Simulation summary

r2SCAN+rVV10 run on Cd1 Cl2 F1 Tl1 (P2₁/m) finished: mean Tl Bader volume = 31.3 Å^3, mean Cd Bader volume = 15.5 Å^3, mean Cl Bader volume = 29.1 Å^3, mean F Bader volume = 14.4 Å^3
DFT (r2SCAN) run on calcium palladium platinum germanide CaPdPtGe₂ (P4/nmm) finished: mean Ca Bader volume = 13.8 Å^3, mean Pd Bader volume = 20.8 Å^3, mean Pt Bader volume = 25.3 Å^3, mean Ge Bader volume = 17.1 Å^3
DFT (r2SCAN) run on La-Ir-Pt-Ag compound La₄IrPtAg₂ (P2/m) finished: mean La Bader volume = 24.0 Å^3, mean Ir Bader volume = 33.2 Å^3, mean Pt Bader volume = 33.7 Å^3, mean Ag Bader volume = 35.2 Å^3
DFT (r2SCAN) run on magnesium iridium platinum boride MgIrPtB (Amm2) finished: mean Mg Bader volume = 5.3 Å^3, mean Ir Bader volume = 19.8 Å^3, mean Pt Bader volume = 21.3 Å^3, mean B Bader volume = 6.2 Å^3
r2SCAN+rVV10 run on C₂₂H₁₂S₄ (C2/c) finished: mean C Bader volume = 11.0 Å^3, mean H Bader volume = 6.9 Å^3, mean S Bader volume = 23.9 Å^3
DFT (r2SCAN) run on Eu-Ni-In compound EuNi₉In₂ (P4/mbm) finished: mean Eu Bader volume = 17.2 Å^3, mean Ni Bader volume = 12.6 Å^3, mean In Bader volume = 16.3 Å^3
DFT (r2SCAN) run on La-Fe-Sn compound La₃FeSn (Pm-3m) finished: mean La Bader volume = 25.6 Å^3, mean Fe Bader volume = 18.0 Å^3, mean Sn Bader volume = 48.3 Å^3
r2SCAN+rVV10 run on C₁₅H₁₄N₂O (P-1) finished: mean C Bader volume = 10.1 Å^3, mean H Bader volume = 6.1 Å^3, mean O Bader volume = 19.4 Å^3, mean N Bader volume = 13.5 Å^3
DFT (r2SCAN) run on Co3Ni (P-6m2) finished: mean Co Bader volume = 10.6 Å^3, mean Ni Bader volume = 10.8 Å^3
DFT (r2SCAN) run on LaCo2Al9 (I41/amd) finished: mean La Bader volume = 22.3 Å^3, mean Co Bader volume = 26.3 Å^3, mean Al Bader volume = 12.9 Å^3
DFT (r2SCAN) run on YNi4Au8 (I4/mmm) finished: mean Y Bader volume = 14.4 Å^3, mean Ni Bader volume = 11.1 Å^3, mean Au Bader volume = 19.0 Å^3
DFT (r2SCAN) run on Mn-Cu-Zn compound MnCu₆Zn₅ (Immm) finished: mean Mn Bader volume = 11.7 Å^3, mean Cu Bader volume = 13.0 Å^3, mean Zn Bader volume = 12.3 Å^3